Computed values

We ran r2SCAN+D4 on hexagonal BaCaOS [P6$_{3}$mc, No. 186] (remark: doubtful) and found that its hole mass (harmonic mean over directions) is 2.923 m_e.

When triclinic RbB$_{3}$S$_{5}$ [P1, No. 1] is calculated with AM05 (remark: doubtful), the hole mass (harmonic mean over directions) is 2.729 m_e.

We ran optB88-vdW on monoclinic LiScI$_{4}$ [P2/m, No. 10] (remark: doubtful) and found that its hole mass (harmonic mean over directions) is 0.932 m_e.

We ran rVV10 on trigonal SnAs$_{2}$O$_{6}$F$_{2}$ [P$\bar{3}$m1, No. 164] (remark: doubtful) and found that its hole mass (harmonic mean over directions) is 1.925 m_e.

We ran MGGAC on ZnAg2SiS4 [Pmn21] and found that its hole mass (harmonic mean over directions) is 1.139 m_e.

When trigonal Sr$_{2}$OsO$_{6}$ [P$\bar{3}$, No. 147] is calculated with r2SCAN+D3(BJ), the hole mass (harmonic mean over directions) is 1.831 m_e.

When orthorhombic CsRb$_{3}$TeHI [Imm2, No. 44] is calculated with PBEsol+D3(BJ), the hole mass (harmonic mean over directions) is 1.134 m_e and the energy of mixing from Cs4TeHI and Rb4TeHI in the I4mm structure is 18.20 meV/atom.

We ran r²SCAN on Cd4Se2STe [Pm] and found that its hole mass (harmonic mean over directions) is 0.275 m_e, its highest zone-centre vibration of the computed cell is 254.9 cm⁻¹ and its energy of mixing from Cd4Se3Te and Cd4S3Te in the Pm structure is 5.367 meV/atom.

When monoclinic Mg$_{3}$Zn$_{2}$CdCl$_{6}$ [C2/m, No. 12] is calculated with GGA-PBEsol (remark: doubtful: it relaxed to a cell whose proportions differ from the given one's by over 8%), the hole mass (harmonic mean over directions) is 0.390 m_e, the highest zone-centre vibration of the computed cell is 371.6 cm⁻¹ and the energy of mixing from MgCdCl2 and MgZnCl2 in the R-3m structure is -9.666 meV/atom.

When monoclinic HgPSeS$_{2}$ [C2/m, No. 12] is calculated with r2SCAN+D4, the hole mass (harmonic mean over directions) is 0.783 m_e.

We ran r²SCAN on In4Ga2AsP3Sb2 [P1] (remark: doubtful: the gap is so narrow that the bands may be inverted) and found that its hole mass (harmonic mean over directions) is 0.067 m_e.

When tetragonal BaAl$_{2}$S$_{4}$ (barium thioaluminate) [I422, No. 97] is calculated with optB88-vdW, the hole mass (harmonic mean over directions) is 1.674 m_e, the shear modulus (Hill average) is 21.29 GPa, the Young's modulus (Hill average) is 53.49 GPa, the elastic constant C11 is 59.98 GPa and the elastic constant C12 is 19.74 GPa.